an extra Rh atom in amorphous Sc2O3, Fermi level at mid-gap
functional: r2SCAN+rVV10 on r2SCAN geometries
remark: not checked against measurements; a learned potential made the glass
most stable charge state: 1 e

amorphous Al₃O₃N with one added Mo atom, Fermi level at the middle of the band gap
functional: DFT (r2SCAN)
remark: not checked against measurements; a learned potential made the glass; a higher charge may be more stable
most stable charge state: 2 e

SiC (F-43m), interstitial O at the Si core of the 90° Shockley partial, Burgers vector 1/6⟨112⟩, line along ⟨110⟩, glide plane (111), core structure: glide set, with the double-period reconstruction, one defect per 12.3 Å of line
functional: HSE06 on r2SCAN geometries
remark: not checked against measurements
ground-state charge of the core-segregated defect with E_F at the middle of the band gap: 0.00 e
most stable charge state in the bulk with the Fermi level at mid-gap: 0.00 e
charge transition level ε(+2/0) at the dislocation core, relative to the bulk VBM: 1.01 eV

an extra Rh atom in amorphous HfAl2O5, Fermi level at mid-gap
functional: HSE06 on r2SCAN geometries
remark: not checked against measurements; a learned potential made the glass
most stable charge state: 1 e

an extra Ge atom in amorphous Zr2Al2O7, Fermi level at mid-gap
functional: PBEsol on r2SCAN geometries
remark: not checked against measurements; a learned potential made the glass
most stable charge state: 2 e